Simulation summary

Formula	Space group	Method	CIE 1976 lightness	CIELAB a*	b* (CIELAB color)	C* (CIELAB color)
Ti6MoPd	I4/mmm	DFT-r2SCAN	80	-1	1	2
Y3HfNi8	R3m	DFT-r2SCAN	84	2	6	7
Bi3La7N2	I4/mmm, No. 139	r2SCAN+rVV10	64	-3	-6	7
Au2Ga2ScY	P-3m1, No. 164	DFT-r2SCAN	76	-2	7	7
NiYZn4	P-6m2, No. 187	DFT-r2SCAN	76	-1	4	4
HfInPtRh	I-4m2, No. 119	DFT-r2SCAN	79	-4	6	8
Cu7Al3	C2/m	DFT-r2SCAN	78	0.00	-2	2
AlFe2GaNi2Ti2	P-4m2, No. 115	DFT-r2SCAN	76	0.00	1	1
B6Ga3Ni20	Fm-3m, No. 225	DFT-r2SCAN	79	2	10	10
La2PdPtSb2	P3m1, No. 156	r2SCAN+rVV10	73	7	5	9
Ca3Ni	Cmcm, No. 63	r2SCAN+rVV10	85	0.00	5	5
Ca3Ni7Sn2	R-3m, No. 166	DFT-r2SCAN	78	2	10	10
Si4Sr3Zn4	Immm, No. 71	DFT-r2SCAN	73	-3	-7	8
skutterudite As12Os4Pr	-	DFT-r2SCAN	72	2	-3	3
AlGa4Sr2Zn3	P-4m2, No. 115	DFT-r2SCAN	79	-1	1	2
WPt9Cu2	P4/mmm	DFT-r2SCAN	86	1	4	4
AlNi6V	P4/mmm, No. 123	DFT-r2SCAN	87	-2	3	3
Ge2MgRu	Cmcm, No. 63	DFT-r2SCAN	75	0.00	0.00	0.00
B6Nb2Ta	P6/mmm, No. 191	DFT-r2SCAN	87	-3	4	6
AgAl	Pmmn	DFT-r2SCAN	87	-1	-2	3
Cr2NiRh	P4/mmm, No. 123	DFT-r2SCAN	82	-5	-3	6
Ca3P4Pt2Zn2	P-3m1, No. 164	DFT-r2SCAN	63	20	4	21
Ca2P2PtRh	Pmc21, No. 26	DFT-r2SCAN	73	-2	2	3
Au2InZr2	P4/mbm, No. 127	DFT-r2SCAN	78	-1	1	1